According to the study of adsorption in HSE06+D4 (starting from r2SCAN's structures), the (1 0 1) orthorhombic Nd3MoO7 surface (P212121) has an E_ads of CO (HSE06+D4) of -1.42 eV. At the the study of adsorption in HSE06+D4 (starting from r2SCAN's structures) level, the (2 1 0) orthorhombic BaAg2Te2 surface (Pnma) shows an E_ads of CO (HSE06+D4) of -0.43 eV. According to the study of adsorption in HSE06+D4 (starting from r2SCAN+rVV10's structures), the (11-20) trigonal NaLiZnTe2 surface (P3m1) has an E_ads of CO (HSE06+D4) of -0.41 eV. At the the study of adsorption in HSE06+D4 (starting from r2SCAN+rVV10's structures) level, the (11-20) surface of Zn4TeSe3 (R3m) shows an E_ads of CO (HSE06+D4) of -0.39 eV. According to the study of adsorption in HSE06+D4 (starting from r2SCAN's structures), the (0 0 1) tetragonal Sr2TiPt7As3 surface (I-4m2) has an E_ads of CO (HSE06+D4) of -1.719 eV. According to the study of adsorption in HSE06+D4 (starting from r2SCAN's structures), the (1 0 0) zinc-blende ZnSe surface (F-43m) (slab: large) has an E_ads of CO (HSE06+D4) of -0.25 eV. According to the study of adsorption in HSE06+D4 (starting from r2SCAN's structures), the (110) surface of NaGaTe2 (I4/mcm) has an E_ads of CO (HSE06+D4) of -0.34 eV. At the the study of adsorption in HSE06+D4 (starting from r2SCAN+rVV10's structures) level, the (10-1) surface of AlSb2Te2Cl4 (P-1) shows an E_ads of CO (HSE06+D4) of -0.29 eV. According to the study of adsorption in HSE06+D4 (starting from r2SCAN's structures), the (010) surface of SrCoGe2O6 (C2/c) has an E_ads of CO (HSE06+D4) of -0.16 eV, an E_ads of H2O (HSE06+D4) of -0.82 eV and an adsorption energy of CO relative to that of H2O at the HSE06-D4 level of 0.66 eV. At the the study of adsorption in HSE06+D4 (starting from r2SCAN+rVV10's structures) level, the (0 0 1) PbFCl-type bismuth(III) oxybromide surface shows an E_ads of CO (HSE06+D4) of -0.17 eV. At the the study of adsorption in HSE06+D4 (starting from r2SCAN+rVV10's structures) level, the (0 1 0) monoclinic Ag2CdSiTeS3 surface (Cm) shows an E_ads of CO (HSE06+D4) of -0.46 eV. According to the study of adsorption in HSE06+D4 (starting from r2SCAN+rVV10's structures), the (0 1 0) monoclinic Mg2HgTe3 surface (Cc) has an E_ads of CO (HSE06+D4) of -0.52 eV. According to the study of adsorption in HSE06+D4 (starting from r2SCAN+rVV10's structures), the (0 0 1) tetragonal Ag2HgGeSe4 surface (I-42m) has an E_ads of CO (HSE06+D4) of -0.23 eV. According to the study of adsorption in HSE06+D4 (starting from r2SCAN's structures), the (10-10) surface of AlZr3N2 (P63/mmc) has an E_ads of CO (HSE06+D4) of -1.94 eV. According to the study of adsorption in HSE06+D4 (starting from r2SCAN's structures), the (1 0 0) tetragonal VRu4Ga3 surface (I4/mmm) has an E_ads of CO (HSE06+D4) of -2.62 eV. At the the study of adsorption in HSE06+D4 (starting from r2SCAN+rVV10's structures) level, the (1 1 0) orthorhombic Nb2Pd3Se8 surface (Pbam) shows an E_ads of CO (HSE06+D4) of -0.75 eV. According to the study of adsorption in HSE06+D4 (starting from r2SCAN+rVV10's structures), the (1 0 0) monoclinic NaSbI4 surface (C2/m) has an E_ads of CO (HSE06+D4) of -0.02 eV. According to the study of adsorption in HSE06+D4 (starting from r2SCAN+rVV10's structures), the (0001) rhombohedral Ag6SbF12 surface (R-3) has an E_ads of CO (HSE06+D4) of -0.68 eV. According to the study of adsorption in HSE06+D4 (starting from r2SCAN+rVV10's structures), the (010) surface of AgAsSe3F6 (C2/m) has an E_ads of CO (HSE06+D4) of -0.28 eV. At the the study of adsorption in HSE06+D4 (starting from r2SCAN's structures) level, the (1 1 0) orthorhombic Sc2TiO5 surface (Cmc21) shows an E_ads of CO (HSE06+D4) of -0.46 eV. At the the study of adsorption in HSE06+D4 (starting from r2SCAN's structures) level, the (0001) trigonal CaCd2Sb2 surface (P-3m1) (slab: large) shows an E_ads of CO (HSE06+D4) of -0.19 eV. At the the study of adsorption in HSE06+D4 (starting from r2SCAN's structures) level, the (0001) rhombohedral Hf2ZrC2 surface (R-3m) shows an E_ads of CO (HSE06+D4) of -3.00 eV. According to the study of adsorption in HSE06+D4 (starting from r2SCAN+rVV10's structures), the (0 0 1) orthorhombic CuPtSbS2 surface (Pnma) (slab: large) has an E_ads of CO (HSE06+D4) of -0.77 eV. At the the study of adsorption in HSE06+D4 (starting from r2SCAN+rVV10's structures) level, the (0001) hexagonal Mo2SeS3 surface (P63/mmc) (slab: large) shows an E_ads of CO (HSE06+D4) of -0.13 eV.